DFT results

A Pt atom (bonded to 9 Pt at 2.69 to 2.92 Å and 2 Hf at 2.98 to 3.46 Å; in the electrode's outer plane) in a stack of amorphous HfO2 between Pt(111) electrodes was studied in PBEsol ΔSCF on r²SCAN geometries (remark: atoms' shifts narrowly missed their lab check; one small model of the interface; the stack has a lower, rebuilt form), where its core-level Pt 4f binding-energy shift (relative to the mean line inside the electrode) equals -0.16 eV, its initial-state part of the Pt 4f shift (relative to the mean line inside the electrode) equals -0.40 eV and its final-state (screening) part of the Pt 4f shift (relative to the mean line inside the electrode) equals 0.24 eV.